Crystal; System; Method; Remark; Result
Si3N4(0001) (β phase, OH: 6.0 nm⁻², NH: 6.0 nm⁻²); "C atom (in C2H5Zn; bonded to 3 H and C) of the adsorbed product of the step O-H* + ZnEt2 → O-ZnEt* + C2H6, 0.67 nm⁻² coverage"; r2SCAN ΔSCF on r2SCAN+rVV10 geometries; "its lab check passed, but had no case like this; the surface is metastable, as it has a lower form; the product may have lower forms"; C 1s BE (vs. E_vac of the adsorbate-free surface, one-point calibration to experiment) 290.04 eV
bare Mo(110); "C atom (bonded to 3 H and Si; one of 3 alike) of intact adsorbed SiMe3F, coverage 0.89 per nm²"; PBEsol ΔSCF on r2SCAN+rVV10 geometries; "its lab check passed, but had no case like this; at best metastable, as a reacted form is lower; the hole is probably overscreened in this small cell"; binding energy of the C 1s photoemission line (zero at the Fermi level, calibrated using one measured line) 284.45 eV
clean (-111) face of HfO2 in the monoclinic phase; "C atom (bonded to 3 H and Si; one of 3 alike) of intact adsorbed SiHMe3, 0.76 nm⁻² coverage"; HSE06 ΔSCF on r2SCAN+rVV10 geometries; its lab check passed, but had no case like this; C 1s BE (vs. E_vac of the adsorbate-free surface, one-point calibration to experiment) 289.78 eV
pristine iridium (111) substrate; "C atom (bonded to H and 2 C, and to Ir of the surface; C-C 1.44 to 1.48 Å, C-surface Ir 2.21 Å) of intact adsorbed (1,3-cyclohexadiene)(methylcyclopentadienyl)iridium, 0.98 nm⁻² coverage"; RPBE ΔSCF on r2SCAN+rVV10 geometries; "its lab check passed, but had no case like this; partly dissociated, with a bond stretched by over 18%"; binding energy of the C 1s photoemission line (zero at the Fermi level, calibrated using one measured line) 284.15 eV
clean (110)-oriented InAs surface; "C atom (in C2H5; bonded to 3 H and C) of the adsorbed product of the step ZnEt2 → ZnEt* + Et*, 0.64 nm⁻² coverage"; PBEsol ΔSCF on r2SCAN+rVV10 geometries; "its lab check passed, but had no case like this; the product may have lower forms"; C 1s BE (vs. E_vac of the adsorbate-free surface, one-point calibration to experiment) 289.06 eV
surface of dried amorphous SiO2, with exposed Si atoms under strain and 1.4 free OH per square nanometre; "C atom (bonded to 3 H and N; one of 4 alike) of intact adsorbed Zr(NEtMe)4, 0.69 nm⁻² coverage"; HSE06 ΔSCF on r2SCAN+rVV10 geometries; "its lab check passed, but had no case like this; one small patch, and a learned potential made the glass; the surface is metastable, as it has a lower form; at best metastable, as a reacted form is lower"; C 1s BE (vs. E_vac of the adsorbate-free surface, one-point calibration to experiment) 291.11 eV
amorphous Ta2O5 with 4.7 OH per nm²; "C atom (in C4H10AlO; bonded to H, O and 2 C) of the adsorbed product of the step O-H* + AlMe2(OiPr) → O-AlMe(OiPr)* + CH4, coverage 0.79 per nm²"; r2SCAN ΔSCF on r2SCAN+rVV10 geometries; "its lab check passed, but had no case like this; one small patch, and a learned potential made the glass; the surface is metastable, as it has a lower form; the product may have lower forms"; C 1s BE (vs. E_vac of the adsorbate-free surface, one-point calibration to experiment) 290.80 eV
(0001) surface of AlN with three fluorine atoms for every four outermost aluminum atoms; "C atom (bonded to 3 H and N; C-N 1.50 Å) of intact adsorbed HNMe2, 1.00 nm⁻² coverage"; HSE06 ΔSCF on r2SCAN+rVV10 geometries; "its lab check passed, but had no case like this; the slab has an unscreened polarization field; the slab's own field lowers the top's lines by roughly 0.55 eV against the substrate's; a bond of the surface opens"; C 1s BE (vs. E_vac of the adsorbate-free surface, one-point calibration to experiment) 291.09 eV